{"compound": "rock-salt indium nitride", "space_group": "Fm-3m, no. 225", "system": "(001) surface plane, 11.6 Å film", "method": "rev-vdW-DF2", "remark": "doubtful: it includes the strain energy of another functional's geometry", "surface formation energy [J m-2]": 0.95}
{"compound": "2H-barium cobaltite", "system": "neutral cobalt vacancy defect, 30-atom cell", "method": "DFT (PBEsol)", "mean outward displacement of first-shell atoms from the defect site [angstrom]": 0.171, "greatest distance moved by any host atom [angstrom]": 0.209}
{"compound": "α-gallium germanium telluride", "system": "2D slab, 1 layer", "method": "PBE+D3(BJ)", "average nearest-neighbor distance ⟨dNN⟩ [angstrom]": 2.522, "thickness between the outermost atoms [angstrom]": 8.252, "length of lattice vector a [angstrom]": 4.072}
{"compound": "Na2Ag4S3", "space_group": "C2/m", "method": "PET-OMAD-S (machine-learned potential)", "G_VRH [GPa]": 12.70, "VRH-averaged elastic modulus E [GPa]": 34.45, "maximum zone-centre phonon frequency ω_max of the modelled cell [cm⁻¹]": 286.0, "ν (Hill average)": 0.357, "polycrystalline longitudinal elastic wave velocity vl [km/s]": 3.248, "shear sound speed (polycrystalline) [km/s]": 1.534}
{"compound": "CsSrCl3 (cesium strontium chloride)", "space_group": "Cmcm, no. 63", "system": "(110) surface plane, 4.1 Å film", "method": "DFT (PBEsol)", "average nearest-neighbor distance ⟨dNN⟩ [angstrom]": 2.864, "distance between the top and bottom atomic planes of the slab [angstrom]": 2.537, "shortest interatomic distance [angstrom]": 2.717}
{"compound": "aluminum indium nitride (AlIn3N4)", "space_group": "P-43m, no. 215", "system": "neutral nitrogen vacancy defect, 32-atom cell, from the pure elements", "method": "DFT (PBEsol)", "formation energy [eV]": 1.95}
{"compound": "AsP", "space_group": "R3m, no. 160", "method": "DFT (PBEsol)", "volume per atom [Å³/atom]": 18.3}
{"compound": "calcium cadmium chloride (CaCdCl4)", "space_group": "C2/m, no. 12", "system": "2D slab, 2 layers", "method": "r2SCAN+D3(BJ)", "E_vac − E_CBM [eV]": 3.81}
{"compound": "W (tungsten)", "system": "neutral native tungsten interstitial, 32-atom cell", "method": "DFT (PBE)", "N(E) within ~0.4 eV of EF [states/eV per atom]": 0.547}
{"compound": "SnPbSTe", "space_group": "R3m, no. 160", "method": "DFT (PBEsol)", "length of lattice vector a [angstrom]": 4.302, "unit cell dimension c [angstrom]": 20.99, "mass per unit volume [g/cm³]": 7.191, "average nearest-neighbor distance ⟨dNN⟩ [angstrom]": 2.969, "shortest interatomic distance [angstrom]": 2.889}
{"compound": "Tl3TaSe4 (thallium tantalum selenide)", "space_group": "I-43m, no. 217", "method": "MACE-MPA-0 (machine-learned potential)", "volume per atom [Å³/atom]": 31.2}
{"compound": "rhodium nickel arsenide (RhNiAs)", "space_group": "P4/nmm, no. 129", "system": "(001) surface plane, 12.2 Å film", "method": "DFT (PBEsol)", "work function Φ [eV]": 4.43}